| Formula | Case | Functional | Remark | Transition level above valence band of 4H-SiC (0/-1) [eV] |
|---|---|---|---|---|
| an O vacancy with added F near the interface of SiO2 on the polar faces of 4H-SiC | 0.7 Å into the amorphous SiO2 from interface 2, the C face, (000-1), of 4H-SiC against SiO2 | HSE06 | one site in one model; its depth differs with its charge; this method missed its lab check | 1.80 |